formula, system, method, remark, elastic constant C44 [GPa], elastic constant C55 [GPa], elastic constant C66 [GPa]
polar orthorhombic (Pca21) HfO2 with N on 1.56% of the anion sites and H on 1.56% of the anion sites, "0 GPa, relaxed Hf32O62NH supercell, single domain, 1-axis on the long axis, 3-axis on the polarization vector as defined from cubic fluorite", DFT-r2SCAN, not checked against measurements, 94, 93, 133